Simulation summary

* α-cristobalite SiO₂(101) with single silanols (one OH per surface Si) at 4.9 per nm², reaction O-V(NEtMe)3* → O-V(NEtMe)(NMeCHMe)* + HNEtMe (hydrogen transfer between ligands; following O-H* + V(NEtMe)4 → O-V(NEtMe)3* + HNEtMe; the grafted V is bonded to one O of the surface), lateral cell area of 1.63 nm²: r²SCAN+rVV10 d(H–N) at the TS (bond formed) 1.32 angstrom, d(V–C) at the TS (bond formed) 2.22 angstrom, d(C–H) at the TS (bond cleaved) 1.49 angstrom, d(V–N) at the TS (bond cleaved) 2.02 angstrom, lower bound on ν_imag at the transition state 1507 1/cm
* β-Si₃N₄(0001) substrate with reactive-site densities of 6.0 NH₂/nm² and 6.0 NH/nm², reaction N-H* + Sb(NMe2)3 → N-Sb(NMe2)2* + HNMe2 (first ligand exchange), lateral cell area of 1.50 nm²: r²SCAN+rVV10 d(H–N) at the TS (bond formed) 1.23 angstrom, d(Sb–N) at the TS (bond formed) 2.49 angstrom, d(N–H) at the TS (bond cleaved) 1.38 angstrom, d(Sb–N) at the TS (bond cleaved) 2.22 angstrom, lower bound on ν_imag at the transition state 1060 1/cm